DFT results

formula	symmetry	case	functional	density of states within about 0.4 eV of the Fermi level [states/eV per atom]
Sn₄S₃SeTe₄	P3m1	Bi substituting for Sn (BiSn) (site 1 of 4), 1-in-12 replacement	rev-vdW-DF2	0.357
C15 TiCo₂	Fd-3m	-	LDA	1.343
HfCoAl₅	P4/mmm	neutral Co-on-Al antisite (CoAl) (12-fold site), 28-atom supercell	TM	0.352
Zr₂Si (dizirconium silicide)	I4/mcm	Na substituting for Si (NaSi), 6.25% Na substitution	HSE06	0.402